DFT results

When Mo_Re in hcp Re in No. 194 (substituted fraction x = 1/36) is calculated with DFT-PBEsol, the unit cell dimension a is 2.749 Å, the length of lattice vector c is 4.456 Å, the avg. dopant–NN distance (12 neighbors) is 2.759 Å and the ΔV_atom/V_atom is 0.200 %.

We ran DFT-PBE on trigonal Al6As2PSb3 in No. 157 and found that its bulk elastic modulus is 58 GPa.

We ran DFT-r2SCAN on a (110) slab of tetragonal Hf2PtCu in No. 123 (film thickness 4.7 Å) and found that its E_vac − EF is 4.07 eV.

We ran DFT (LDA) on a (10-11)-oriented film of BaCd2Sb2 (film thickness ~7 Å, plane indexed on the ordered lattice, Sr replacing the outermost Ba atoms) and found that its valence band maximum below the vacuum level is 4.34 eV.

When the (11-20) surface of PbGe3 in P3m1 (4.2 Å film) is calculated with DFT-PBEsol, the surface energy is 0.58 J/m^2.

We ran DFT-r2SCAN on Pt_Ru in orthorhombic Ru2Cl3Br3 in No. 38 (substituted fraction x = 1/8) (remark: doubtful) and found that its average DOS within approximately ±0.4 eV of the Fermi level is 0.517 states/eV per atom.

When Cu substituting for Mg in MgZn3O4 in P3m1 (1 in 4) is calculated with DFT-r2SCAN, the total spin magnetic moment of the cell is 0.999 μB and the largest single-site spin moment (m_max) is 0.683 μB.

When a (100) slab of orthorhombic Ga3As2Sb in No. 44 (film thickness 8.2 Å) is calculated with DFT-PBEsol, the valence band maximum below the vacuum level is 4.81 eV.

When VCr in Pm-3m is calculated with BLYP, the average DOS within approximately ±0.4 eV of the Fermi level is 0.984 states/eV per atom.

When the (11-20) surface of SnSeTe in P3m1 (6.2 Å film) is calculated with DFT-r2SCAN, the average DOS within approximately ±0.2 eV of the Fermi level is 0.282 states/eV per atom.

We ran DFT-PBE on V_As (q = 0) (site 2 of 2) in trigonal NbMoAs2 in No. 164 (32 atoms per supercell, pure elements as reference) (remark: doubtful: it includes the strain energy of another functional's geometry) and found that its defect formation energy is 2.87 eV.

When orthorhombic SrHfRu2Ge2 in No. 31 is calculated with PET-OMat-S (machine-learned potential), the shear modulus (VRH average) is 41.41 GPa and the Hill-averaged Young's modulus is 103.4 GPa.